Formula & System & Theory & Remark & Molecular ΔE$_{ads}$ (negative for binding) [eV] \\
\hline
monoclinic HfO$_{2}$($\bar{1}$11) hydroxylated to 2.3 OH/nm² at terminal sites and 2.3 OH/nm² at bridging sites & MoO2Cl2 adsorbed on a full inhibitor layer of (dimethylamino)trimethylsilane (bound by SiMe3(NMe2) + H* → SiC3H9* + C2H7N; 3.1 per nm²), 1.31 nm² cell & rev-vdW-DF2//r²SCAN+rVV10 & not checked against measurements & -0.28 \\